Calculated properties

With DFT-LDA, we obtain for Mg2BrI3 (space group Pm) (-3% uniaxial strain along [010]) (remark: without LO-TO splitting) a maximum zone-center phonon frequency (no LO-TO splitting) of 286 cm^-1.